{"compound": "orthorhombic germanium(IV) sulfide", "method": "HSE06", "remark": "it relaxed far from the starting structure", "calculated band gap [eV]": 3.54, "experiment": "GeS2 (amorphous): optical gap 3.15 eV"}